Crystal & Space group & Theory & Result \\
\hline
Br5CsZn2 & #11 & DFT-HSE06 & calculated bandgap energy 4.5 eV \\
TiTaAlC & P63mc & DFT-r2SCAN & main component V$_{zz}$ of the EFG tensor at Ti 2.19 ×10²¹ V/m²; EFG asymmetry parameter η at the Ti site 0.00; magnitude of the Ti quadrupole coupling constant 13.1 MHz; frequency of the uppermost Ti NQR line 2.80 MHz; main component V$_{zz}$ of the EFG tensor at Ta 10.3 ×10²¹ V/m²; EFG asymmetry parameter η at the Ta site 0.00 \\
Fe2SbCl8 & C2/m & r2SCAN+U+rVV10 & mean combined spin moment of each Fe atom and the polarization it induces 4.5 Bohr magnetons \\
CrTi$_{3}$Se$_{6}$ & R-3 & DFT-r2SCAN & elastic stiffness constant C$_{11}$ 128 GPa; elastic stiffness constant C$_{12}$ 28.8 GPa; elastic stiffness constant C$_{13}$ 25.7 GPa; elastic stiffness constant C$_{33}$ 79.9 GPa; elastic stiffness constant C$_{44}$ 40.4 GPa; elastic stiffness constant C$_{14}$ -0.8 GPa \\
NbZn$_{2}$Al & P4/mmm & DFT-r2SCAN & cell volume per atom 15 Å3/atom \\
MgInGaS$_{4}$ & I-4 & DFT-r2SCAN & electron band mass 0.30 m₀ \\
Tl$_{3}$NiMn$_{2}$Cl$_{9}$ & P-3m1 & DFT-HSE06 & calculated bandgap energy 3.7 eV \\
Sn$_{2}$Se$_{3}$ & P-3m1 & r2SCAN+rVV10 & optical reflectivity R at 450 nm 38 %; optical reflectivity R at 550 nm 38 %; optical reflectivity R at 633 nm 31 %; optical reflectivity R at 650 nm 30 % \\
Sr3AsP & C2/c & r2SCAN+rVV10 shifted to the HSE06 gap & calculated optical absorption onset relative to E$_{g}$ 0.26 eV; direct-transition absorption onset at α = 10 × 10⁴ cm⁻¹ 2.35 eV; linear absorption coefficient (direct transitions, 589 nm) 3.5 per μm; ideal solar cell efficiency for a 0.5 μm thick absorber with direct absorption only 24.8 % \\
TiV$_{2}$Ni & P4mm & DFT-r2SCAN & formation energy -0.1 eV atom⁻¹ \\
Cs$_{3}$LaPu$_{2}$S$_{6}$ & C2/m & r2SCAN+rVV10 & main component V$_{zz}$ of the EFG tensor at La 7.82 ×10²¹ V/m²; EFG asymmetry parameter η at the La site 0.02; magnitude of the La quadrupole coupling constant 39.0 MHz; frequency of the uppermost La NQR line 8.35 MHz \\
Ag$_{2}$SbBr$_{5}$ & Cm & r2SCAN+rVV10 & n(Ag 4d) per atom summed over filled states 9.9; band center ε_4d − E$_{VBM}$ of occupied Ag states -2.43 eV; n(Sb 5s) per atom summed over filled states 1.9; band center ε_5s − E$_{VBM}$ of occupied Sb states -8.41 eV; n(Sb 5p) per atom summed over filled states 2.3; n(Br 4p) per atom summed over filled states 5.4 \\
Ce$_{3}$Pt$_{4}$ & R-3 & DFT-r2SCAN & absolute value of the spin moment μ$_{S}$ at the Ce site (SOC included) 0.79 Bohr magnetons; net spin moment μ$_{S}$ from a spin-orbit calculation 2.63 μB per formula unit \\
Cu2FeZr3S8 & R-3m & DFT-r2SCAN & main component V$_{zz}$ of the EFG tensor at Zr 2.32 ×10²¹ V/m²; EFG asymmetry parameter η at the Zr site 0.05; magnitude of the Zr quadrupole coupling constant 9.87 MHz; frequency of the uppermost Zr NQR line 2.96 MHz \\
Ru$_{2}$TaIn & P4/mmm & DFT-r2SCAN & CIELAB lightness 78; a* value -2; yellowness (b*) -1; chroma in the CIE L*a*b* colour space 2 \\
Li$_{10}$B$_{14}$O$_{25}$Br$_{2}$ & F23 & DFT-r2SCAN & Bader partial charge averaged over Li sites 0.91 e; Bader partial charge averaged over B sites 2.43 e; Bader partial charge averaged over O sites -1.65 e; Bader partial charge averaged over Br sites -0.86 e \\
La$_{5}$Zn$_{2}$O$_{2}$ & Ima2 & r2SCAN+rVV10 & elastic stiffness constant C$_{44}$ 24.1 GPa; elastic stiffness constant C$_{55}$ 22.8 GPa; elastic stiffness constant C$_{66}$ 9.0 GPa \\
Cs2NaSbF6 & R-3m & r2SCAN + spin-orbit coupling & VB spin splitting 0.00 meV; linear spin-splitting coefficient for holes 0.00 eV Å; conduction band spin-splitting energy 0.00 meV; conduction-band spin-splitting constant α 0.00 eV Å \\
Ba$_{12}$IrPd$_{6}$ & R-3 & DFT-r2SCAN & ω$_{p}$ 1.90 eV; Fermi-surface rms average of v$_{F}$ 2.73 ×10⁵ m/s; λ × ρ$_{0}$ 39.2 ×10⁻¹⁶ Ω m²; minimum plasma frequency 1.70 eV; ω$_{p}$,max 1.99 eV; ρ$_{0λ}$ along the best axis 36.1 ×10⁻¹⁶ Ω m² \\
Ca$_{2}$In$_{2}$Bi$_{3}$ & C2/m & r2SCAN+rVV10 & unscreened Drude ħω_p 3.02 eV; lowest unscreened intraband plasma energy over electric-field directions 0.82 eV; lowest volume plasmon energy E$_{p}$ 12.48 eV; solar absorptance α$_{s}$ (opaque) 52 %; VLT (10 nm film) 17 %; spectral width of the hyperbolic regime 0.43 eV \\
Sc$_{2}$RuGe$_{2}$ & Immm & DFT-r2SCAN & formation energy -0.8 eV atom⁻¹ \\
HgIn$_{2}$Te$_{3}$Se & P1 & r2SCAN+rVV10 & E_above_hull 8 meV atom⁻¹; cohesive energy per atom 2.74 eV atom⁻¹; calculated density 6.31 g/cm³; heat of formation with spin-orbit effects included -0.422 eV atom⁻¹ \\
Ba$_{4}$SnTe$_{5}$ & I4/mmm & r2SCAN+rVV10 & m$_{h}$ (∥ ab) 0.17 m₀ \\
Sr$_{3}$Sn$_{2}$Bi$_{4}$ & C2/c & r2SCAN+rVV10 & resistivity–mean free path product along the worst axis 560 ×10⁻¹⁶ Ω m² \\